{"compound": "theta-aluminum oxide", "system": "F_O–Hf_Al, charge -1, spin 1/2, on the O site with 3 Al at a mean 1.83 Å and the Al site with 6 O at a mean 1.93 Å, about C1 symmetry, nucleus: Al with 6 O at 1.85 to 1.98 Å, 3.15 Å from the atom with the most spin", "method": "DD-PBE0 on HSE06 geometries", "remark": "the isotropic part lacks core polarization", "²⁷Al isotropic hyperfine coupling constant [MHz]": 28.4, "b(²⁷Al) = (A_∥ − A_iso)/2 [MHz]": 1.11}
{"compound": "wurtzite AlN", "space_group": "P63mc", "system": "vanadium (V, which isn't a vacancy) on Al's site, charge -1, spin 3/2, about C1 symmetry, nucleus: Al with 4 N at 1.84 to 1.90 Å, 3.13 Å from the atom with the most spin", "method": "HSE06", "remark": "the isotropic part lacks core polarization", "²⁷Al isotropic hyperfine coupling constant [MHz]": 6.83, "b(²⁷Al) = (A_∥ − A_iso)/2 [MHz]": 0.68}